Calculated properties

| Crystal | Symmetry | System | Functional | Remark | Result |
|---|---|---|---|---|---|
| ZrSi2 | Cmcm | Cd migration by the vacancy mechanism, on Si's site, paired with a vacancy of Si, axes c < a < b | optB86b-vdW on r2SCAN geometries | not checked against measurements | solute–vacancy binding enthalpy at 0 K (positive when the pair is bound) -0.14 eV |
| TS for the homogeneous vapor-phase exchange of ligands that converts SiF₄ and SiCl₄ into SiClF₃ and SiCl₃F | - | singlet path | ωB97X-D3(BJ) | - | imaginary frequency magnitude 92 1/cm; total Hirshfeld charge of the reactant 1 fragment -0.12 e |
| Si–Ge bond oxidation in Si(GeH₃)(OH)₂-GeH₃ (SiGe model cluster) by aqueous HO₂⁻ | - | 1 further explicit water, etchant at 1 mol/L, multistep oxidation | ωB97M-V/C-PCM//B3LYP-D4 | this method missed its lab check; the change with temperature is unreliable; with so few waters the barrier may be far off; ωB97M-V's barriers for Ge and SiGe are far above those from measured etch rates | lg(k/s⁻¹) per bond from Eyring theory at 80 °C and c(etchant) = 1 mol/L 9.6 |
| amorphous GeO₂ network | - | reaction Ge-O + CH3OH → Ge-OCH3 + H-O of one molecule with one Ge-O bond, at one 1.74 Å bond picked as typical, with the attacked Ge bonded to 4 O, and the leaving O to 2 Ge at an angle of 126° to the bond | r2SCAN+rVV10 | this method missed its lab check on reaction energies; a learned potential made the glass | reaction energy relative to the gas-phase molecule and the pristine glass (negative = exothermic) 0.32 eV |
| amorphous SiO₂ surface with 4.1 OH groups per nm² | - | band of the antisymmetric C-H stretch of CH3 bonded to C (2 modes per cell) at the reacting site after the step O-H* + O-Si(nPr)Cl2* → (O)2Si(nPr)Cl* + HCl (earlier: Si(nPr)Cl3 binds at O-H and loses Cl as HCl), 1.5 nm² cell | rev-vdW-DF2 | such values missed their lab check in r2SCAN+rVV10; one small patch, and a learned potential made the glass; the product may have lower forms | intensity-weighted band centre (harmonic) 3010 1/cm |
| Nb_3 adsorbed on C54-phase TiSi₂(001), clean surface | - | lowest form found, including any reaction with the surface | GGA-PBEsol | the same calculation in r2SCAN+rVV10 missed its lab check; may include a change of the surface itself; it reacts with the surface, and a lower structure may well be missing; the thin slab distorts; the surface is metastable, as it has a lower form | cluster binding energy per atom vs. separated adatoms on the surface (positive = bound) -1.03 eV; energy per atom relative to the bulk metal 0.04 eV |
| iridium | Fm3̄m | solute Ru on the (111) surface, unreconstructed, with the B step (close-packed, with a triangular microfacet), on the vicinal (332) surface with terraces 12.5 Å wide, one Ru per 8.1 Å of step, with Ru in place of a top-layer Ir atom in the terrace's middle | RPBE on rescaled PBEsol geometries | - | atomic magnetic moment of ruthenium 0.0 μ_B |
| a-InZnO (In:Zn = 5:1) | - | Zn atom (neighbours O at 1.98, 1.98 and 2.05 Å; H at 1.63 Å; nearest metal In at 3.16 Å; 1.63 Å from the defect) at an O vacancy holding two H (charge +2; as one H on metal and a hydroxyl; the missing O was bonded to 2 In and 1 Zn; nearest metals Zn at 1.9 Å, In at 2.3 Å, In at 2.5 Å, Zn at 2.7 Å and In at 3.4 Å) | HSE06 on r2SCAN geometries | such values missed their lab check; a learned potential made the glass; the sign means little, as η is near 1 | ⁶⁷Zn quadrupole coupling constant (C_Q) -11.4 MHz; electric field gradient asymmetry parameter 0.99 |
| hafnium(IV) oxide | - | recoiling Hf atom, monoclinic baddeleyite structure, axes a < b < c, β = 99°, bonded to 7 O, 192-atom cell at 0 K, kicked about 3° off [010], 38° from pointing at a bonded neighbour, on a line that passes 1.3 Å from the O atom 1.6 Å ahead, one trajectory after a recoil of 42.8 eV | r2SCAN molecular dynamics | - | displacement of the primary knock-on atom from its lattice site at 9.58 fs 0.64 Å; displacement of the primary knock-on atom from its lattice site at 12.96 fs 0.85 Å; displacement of the primary knock-on atom from its lattice site at 18.29 fs 1.16 Å; displacement of the primary knock-on atom from its lattice site at 28.03 fs 1.69 Å; displacement of the primary knock-on atom from its lattice site at 40.68 fs 2.34 Å; displacement of the primary knock-on atom from its lattice site at 62.06 fs 3.17 Å |
| SrF2(111) | - | reaction Sr* + 2 F* + CO(g) → Sr vacancy + SrF2(CO)(g) at a top Sr atom (originally bonded to 7 F), 1.29 nm² cell | rev-vdW-DF2//r2SCAN+rVV10 | not checked against measurements | energy of the overall reaction per atom removed 5.91 eV |
| titanium trialuminide | I4/mmm | antisite disorder, D022 structure, long-range order parameter 0.89, where 1 is ordered and 0 random, begun with parallel moments | GGA-PBEsol | relaxed without spin | site-averaged absolute magnetic moment 0.00 μ_B; highest absolute value of the atom-resolved magnetic moments m_i 0.01 μ_B |
| polar orthorhombic (Pca21) HfO2 with Al on 12.5% of the cation sites and compensating vacancies on 3.12% of the O sites | - | clamped to the polar phase's (111) plane at -2% biaxial strain, in its own lowest orientation, one quasi-random Hf28Al4O62 cell | r2SCAN+rVV10 | - | effective coordination number around Al 4.9; average bond length of Al 1.880 Å; effective coordination number around Hf 6.4; average bond length of Hf 2.103 Å; effective coordination number around O 3.2; average bond length of O 2.071 Å |
| a-InGaO (In:Ga = 1:1) | - | Ga atom (neighbours O at 1.86, 1.89, 1.97 and 2.16 Å; H at 1.65 Å; nearest metal In at 2.90 Å; 1.65 Å from the defect) at an O vacancy holding two H (charge 0; as two H on metals; the missing O was bonded to 2 In and 2 Ga; nearest metals Ga at 2.2 Å, Ga at 2.2 Å, In at 2.3 Å, In at 2.8 Å and In at 3.4 Å) | LAK on r2SCAN geometries | such values missed their lab check; a learned potential made the glass | ⁷¹Ga quadrupolar coupling constant C_Q -23.5 MHz; electric field gradient asymmetry parameter 0.71 |
| O vacancy near the interface of a-Al₂O₃ on In₂O₃(001) in the bixbyite (Ia-3) structure | - | 0.1 Å into the bixbyite In2O3 from interface 2, at a site bonded to 1 Al + 2 In | HSE | one site in one model; one charge is only metastable; this method missed its lab check | ε(+2/+1) above E_V of bixbyite In₂O₃ 3.05 eV; transition level below conduction band of bixbyite In2O3 (+2/+1) -0.44 eV; ε(+2/+1) − E_VBM, a-Al₂O₃ 2.58 eV; E_C − E_t (+2/+1, a-Al₂O₃) 2.86 eV; ε(+2/0) above E_V of bixbyite In₂O₃ 2.78 eV; transition level below conduction band of bixbyite In2O3 (+2/0) -0.18 eV |
| a-InZnO (In:Zn = 1:2) | - | O atom (bonded to 1 In and 2 Zn; 3.54 Å from the defect) at an O vacancy (charge 0; the missing O was bonded to 1 In and 3 Zn; nearest metals Zn at 1.5 Å, Zn at 1.7 Å, Zn at 1.8 Å, In at 2.8 Å and In at 2.9 Å) | LAK on r2SCAN geometries | such values missed their lab check; a learned potential made the glass | ¹⁷O C_Q 2.87 MHz |
| bare Co(0001) | - | Al atom (in C2H6Al; bonded to 2 C, and to 3 Co of the surface) of the adsorbed product of the step AlMe3 → AlMe2* + Me*, coverage 1.19 per nm² | r2SCAN ΔSCF on r2SCAN+rVV10 geometries | not checked against measurements; the product may have lower forms | core-level Al 2p3/2 binding-energy shift (relative to Al bonded to 3 C in gaseous AlMe3, after adding the adsorbate-free surface's work function) -2.14 eV; initial-state part of the Al 2p3/2 shift (relative to Al bonded to 3 C in gaseous AlMe3, after adding the adsorbate-free surface's work function) 1.09 eV; final-state (screening) part of the Al 2p3/2 shift (relative to Al bonded to 3 C in gaseous AlMe3, after adding the adsorbate-free surface's work function) -3.23 eV |
| the reaction Mo(NH3)(PF3)4* → Mo(NH2)(PF3)4* + H* on Mo/N-terminated β-Mo2N(001) | - | - | RPBE//rev-vdW-DF2 | - | activation barrier relative to the adsorbed reactant 1.04 eV |
| amorphous In-Ga oxide (In:Ga = 2:1) | - | O atom (neighbours Ga at 1.97 Å (which has 5 O), Ga at 1.99 Å (4 O), In at 2.20 Å (5 O), In at 2.48 Å (5 O), In at 2.55 Å (6 O); 2.31 Å from the defect) at an O vacancy with one H 2.7 Å away (charge 0; as H on metal; the missing O was bonded to 2 In and 2 Ga; the metals nearest to the vacant site are In at 1.9 Å, Ga at 2.1 Å, In at 2.2 Å, Ga at 2.5 Å and Ga at 3.6 Å) | LAK on r2SCAN geometries | not checked against measurements; a learned potential made the glass; this form is never the stable one in HSE06 | isotropic hyperfine interaction constant of the ¹⁷O nucleus -58.0 MHz; principal ¹⁷O hyperfine coupling constant of smallest magnitude -42.1 MHz; principal ¹⁷O HFCC (middle in magnitude) -42.3 MHz; largest-magnitude principal value of the ¹⁷O hyperfine tensor -89.7 MHz |
| antipolar o-HfO₂ (Pbca) containing 3.12% La and 3.12% Y on a cation basis plus compensating V_O on 1.56% of the O sublattice | - | stress-free, one quasi-random Hf30LaYO63 cell | r2SCAN+rVV10 | - | effective coordination number around O 3.4; average bond length of O 2.135 Å |
| Al(CH₃)₂Cl* → Al(CH₃)Cl* + CH₃* on Al-terminated Al₃Ta(110) with 8.6 CH₃ nm⁻² preadsorbed | - | 1.4 nm² cell | harmonic transition-state theory on RPBE//rev-vdW-DF2 | the layer has a lower arrangement that the search missed; the layer rearranges into a higher form than its reference, and a lower one may exist; may be too fast, as any rise to the separated fragments isn't counted; the reactant is unbound in this method, so this means little | log₁₀ of the forward rate constant k_f (s⁻¹) at 200 °C -38.1; log₁₀ of the forward rate constant k_f (s⁻¹) at 300 °C -29.8; log₁₀ of the forward rate constant k_f (s⁻¹) at 400 °C -24.0 |
| amorphous Ta₂O₅ with a surface OH density of 4.7 nm⁻² | - | C atom (in C5H16NSi, which has no bond to the surface; bonded to 3 H and Si; one of 3 alike) of reacted SiMe3(NMe2) (turned into C5H16NSi (with H from the slab, with no bond to the surface)), coverage 0.79 per nm² | r2SCAN ΔSCF on r2SCAN+rVV10 geometries | not checked against measurements; one small patch, and a learned potential made the glass; the surface is metastable, as it has a lower form; other products may be lower | shift in carbon 1s binding energy from its value for C bonded to 3 H and one Si in N,N-dimethyltrimethylsilylamine vapour 0.10 eV; initial-state contribution to the C 1s core-level shift relative to C bonded to 3 H and Si in gas-phase SiMe3(NMe2) 1.02 eV; relaxation contribution to the C 1s XPS chemical shift (referenced to C with 3 H and one Si as bonded neighbors in TMSDMA vapor) -0.92 eV |
| indium gallium zinc oxide | P2/m | Au on the Ga site, Ga and Zn ordered in rows, charge -1, spin 1/2, about Cs symmetry, nucleus: Zn with 5 O at 1.99 to 2.12 Å, 3.13 Å from the atom with the most spin, mean of 2 alike | PBEsol on HSE06 geometries | the isotropic part lacks core polarization | isotropic hyperfine coupling constant of ⁶⁷Zn -4.32 MHz; ⁶⁷Zn dipolar hyperfine coupling T (A∥ = a_iso + 2T) 0.10 MHz |
| aqueous species Zn(C₆H₈N₃O₂)(H₂O)₃⁺ | - | octahedral, singlet, ligand bound by 1 amine N, 1 carboxyl O and 1 ring N, protonated at ring N; ligand, in any protonation state: L-histidinate | ωB97M-V/SMD//B3LYP-D4 with 12 explicit outer waters | - | total IAO charge of the explicit outer hydration shell 0.10 e |
| anatase (titanium(IV) oxide) | - | Ar in an interstitial position, in the lowest form on its migration path | HSE | a rival form or path lies close; not checked against measurements | minimum principal component of the elastic dipole tensor for q = 0 (positive = expansive) 12.1 eV; intermediate eigenvalue of the elastic dipole tensor in charge state 0 (positive for lattice expansion) 14.4 eV; elastic dipole tensor, max. principal value (q = 0, > 0 for expansion) 16.9 eV |
| interstitial O near the interface of SiO2 on Si0.5Ge0.5(001) strained to Si | - | 3.7 Å into the amorphous SiO2 from interface 2, bonded to 1 O + 1 Si at charge 0, bonded to 2 Si at charge -2 | r²SCAN | one site in one model; not converged with the cell's size; its depth differs with its charge; the same calculation in HSE06 missed its lab check | effective electron correlation energy, U_eff, of the defect in charge state -1 0.13 eV |
| Ga vacancy near the GaN(11̄00)/SiO₂ interface | - | 4.3 Å into the GaN from interface 2, at a site bonded to 4 N | r²SCAN | one site in one model; a metastable level in HSE06; the defect moves or rebonds away from this site; the same calculation in HSE06 missed its lab check | energy of the +1/0 transition level relative to the valence-band edge of GaN 0.02 eV |
| gallium sesquioxide | C2/m | cleavage on the (-201) plane, β-gallia-type structure, axes b < c < a, β = 104°, cut between atomic planes 1.07 Å apart, with Ga outermost on both sides | PBEsol on rescaled r2SCAN geometries | not checked against measurements | rigid W_sep (both faces together, unrelaxed) 4.62 J/m²; rigid-block cohesive strength estimated at the separation of maximum traction in r2SCAN 33.0 GPa |
| SiHCl₃ on EtCp-precovered (1.9 nm⁻²) Ni/Si-terminated NiSi(111) | - | 1.54 nm² cell | r2SCAN+rVV10//rev-vdW-DF2 | the same calculation in rev-vdW-DF2 missed its lab check on clean surfaces | ΔE_ads (negative for stable adsorption) -0.53 eV |
| breaking of the silicon-silicon bond in SiF₃-SiH(SiH₃)₂ (a molecular model of silicon) by the HF₂⁻ ion in water | - | 3 further explicit waters, etchant at 1 mol/L, associative path | LC-ωPBE-D3(BJ)/SMD//B3LYP-D4 | this method missed its lab check; in ωB97M-V/SMD it lies below a neighboring minimum, so is no barrier from that side | Gibbs free energy of the first transition state (Si-F bond formation and H transfer) relative to the separated reactants at 25 °C 29.7 kJ mol⁻¹ |
| the aqueous cleavage of the Si-O bond of SiF-O at a corner of the prism Si6O9, on the edge between its two triangles, whose other corners bear H (a cluster model of SiO2) by F⁻ | - | 3 further explicit waters, etchant at 1 mol/L, associative path | PBE0-D3(BJ)/SMD//B3LYP-D4 | this method missed its lab check | relative Gibbs energy of the post-reaction complex (25 °C, separated reactants as zero) -2.5 kJ mol⁻¹ |
| β-ZrF4(-111) | - | reaction Zr* + 4 F* + 2 SiI4(g) → Zr vacancy + ZrF2I2(g) + 2 SiFI3(g) at a top Zr atom (originally bonded to 6 F), 1.80 nm² cell | ωB97M-V//r2SCAN+rVV10 | r2SCAN+rVV10 missed its lab check on which materials etch | energy of the overall reaction per atom removed 2.30 eV |
| Al₃Ir | P6₃/mmc | free-standing 1.07 nm thick (11-20) film, 5 atomic layers, 300 K, current along [0001] | PBEsol on rescaled r2SCAN geometries | not checked against measurements | ballistic conductance divided by width (G_b/W) 3.58 G₀/nm; area-normalized ballistic conductance 0.260 ×10¹⁵ S/m²; ballistic conductance per unit area normalised by its bulk value 0.663; (σ/τ)/(σ/τ)_bulk at equal constant τ 0.504 |